With DFT (r2SCAN), we obtain for amorphous 1:1:4 indium-gallium-zinc oxide (undefected) (remark: such values missed their lab check; a learned potential made the glass) a mean size of the quadrupole coupling C_Q of ⁶⁷Zn, highest of 6 quenched samples of 22.3 MHz, a 1σ scatter of the mean absolute C_Q = e²qQ/h of ⁶⁷Zn over 6 quenched samples of 1.6 MHz, a mean size of the quadrupole coupling C_Q of ⁷¹Ga, mean over 6 quenched samples of 14.4 MHz, an average magnitude of the ⁷¹Ga quadrupole coupling constant C_Q, minimum of 6 quenched samples of 12.0 MHz, a mean size of the quadrupole coupling C_Q of ⁷¹Ga, highest of 6 quenched samples of 15.6 MHz and a 1σ scatter of the mean absolute C_Q = e²qQ/h of ⁷¹Ga over 6 quenched samples of 1.4 MHz.
With DFT (r2SCAN), we obtain for a Ga vacancy near the interface between Al<sub>2</sub>O<sub>3</sub> and As-terminated In<sub>0.5</sub>Ga<sub>0.5</sub>As(001) (d = 5.4 Å from interface 2 into In<sub>0.5</sub>Ga<sub>0.5</sub>As, bottom As-terminated (001) face of In<sub>0.5</sub>Ga<sub>0.5</sub>As facing Al<sub>2</sub>O<sub>3</sub>, 4-fold As coordination) (remark: one site in one model; a metastable level in HSE06; the defect moves or rebonds away from this site; includes a wider rearrangement of the stack; the same calculation in HSE06 missed its lab check) a 0/-1 CTL relative to the In<sub>0.5</sub>Ga<sub>0.5</sub>As VBM of 0.11 eV.
Calculations on the aqueous cleavage of the Si-O bond of Si(OH)F2-OH by HF2⁻ (3 further explicit waters, etchant at 1 mol/L, associative path) with PBE0-D3(BJ)/SMD//B3LYP-D4 (remark: this method missed its lab check) yield a largest free energy barrier at 25 °C measured from the reactants or any preceding minimum of 29.1 kJ/mol and a log10 of the Eyring rate constant per bond (s⁻¹) at 25 °C and 1 M etchant of 7.7.
Calculations on adsorbed Hf(NH)Cl<sub>2</sub> on Hf/N-terminated HfN(100) with rev-vdW-DF2 yield a d<sub>min</sub>(Hf–N), adsorbate Hf to surface N of 2.08 angstrom, a shortest Hf(adsorbate)–Hf(surface) bond length of 3.05 angstrom, a d<sub>min</sub>(Cl–Hf), adsorbate Cl to surface Hf of 2.62 angstrom, a d<sub>min</sub>(N–Hf), adsorbate N to surface Hf of 2.16 angstrom, a largest Hf-Cl bond length inside the adsorbate of 2.57 angstrom and a d(Hf–N) in the adsorbate of 1.97 angstrom.